Calculated properties

NbTaSe (P4/nmm, tetragonal) / r2SCAN meta-GGA / electrical resistivity due to phonon scattering at 300 K in the direction of highest conductivity, calculated with r²SCAN: 67.25 μΩ·cm / resistivity anisotropy ρ_max/ρ_min (r2SCAN): 3.55 / phonon-limited resistivity at 77 K from the Ziman formula (r2SCAN): 14.98 μΩ·cm / phonon-limited temperature coefficient of resistivity α (r2SCAN, 300 K): 0.357 % per K / Drude relaxation time at 300 K (r2SCAN): 5.7 fs / intraband plasma energy at the r2SCAN level: 3.11 eV
Rh7Sc (Fm-3m, cubic) / r2SCAN meta-GGA / electrical resistivity due to phonon scattering at 300 K in the direction of highest conductivity, calculated with r²SCAN: 8.98 μΩ·cm / resistivity anisotropy ρ_max/ρ_min (r2SCAN): 1.00 / phonon-limited resistivity at 77 K from the Ziman formula (r2SCAN): 1.18 μΩ·cm / phonon-limited temperature coefficient of resistivity α (r2SCAN, 300 K): 0.369 % per K / Drude relaxation time at 300 K (r2SCAN): 11.3 fs / intraband plasma energy at the r2SCAN level: 6.95 eV
CaF2-type CoSi2 / r2SCAN meta-GGA / electrical resistivity due to phonon scattering at 300 K in the direction of highest conductivity, calculated with r²SCAN: 9.02 μΩ·cm / resistivity anisotropy ρ_max/ρ_min (r2SCAN): 1.00 / phonon-limited resistivity at 77 K from the Ziman formula (r2SCAN): 0.74 μΩ·cm / phonon-limited temperature coefficient of resistivity α (r2SCAN, 300 K): 0.419 % per K / Drude relaxation time at 300 K (r2SCAN): 12.6 fs / intraband plasma energy at the r2SCAN level: 6.55 eV [lab value: plasma energy 5.8 eV (optical)]
PdNiSi2 (P2_1/m, monoclinic) / r2SCAN meta-GGA / electrical resistivity due to phonon scattering at 300 K in the direction of highest conductivity, calculated with r²SCAN: 14.83 μΩ·cm / resistivity anisotropy ρ_max/ρ_min (r2SCAN): 1.14 / phonon-limited resistivity at 77 K from the Ziman formula (r2SCAN): 2.16 μΩ·cm / phonon-limited temperature coefficient of resistivity α (r2SCAN, 300 K): 0.377 % per K / Drude relaxation time at 300 K (r2SCAN): 11.6 fs / intraband plasma energy at the r2SCAN level: 5.19 eV
Ni3RhSi4 (Pm) / r2SCAN meta-GGA / electrical resistivity due to phonon scattering at 300 K in the direction of highest conductivity, calculated with r²SCAN: 20.21 μΩ·cm / resistivity anisotropy ρ_max/ρ_min (r2SCAN): 3.70 / phonon-limited resistivity at 77 K from the Ziman formula (r2SCAN): 8.08 μΩ·cm / phonon-limited temperature coefficient of resistivity α (r2SCAN, 300 K): 0.348 % per K / Drude relaxation time at 300 K (r2SCAN): 7.2 fs / intraband plasma energy at the r2SCAN level: 4.26 eV
Ni2LaSi (R-3m, rhombohedral) / r2SCAN meta-GGA / electrical resistivity due to phonon scattering at 300 K in the direction of highest conductivity, calculated with r²SCAN: 12.34 μΩ·cm / resistivity anisotropy ρ_max/ρ_min (r2SCAN): 3.86 / phonon-limited resistivity at 77 K from the Ziman formula (r2SCAN): 2.68 μΩ·cm / phonon-limited temperature coefficient of resistivity α (r2SCAN, 300 K): 0.363 % per K / Drude relaxation time at 300 K (r2SCAN): 12.1 fs / intraband plasma energy at the r2SCAN level: 4.97 eV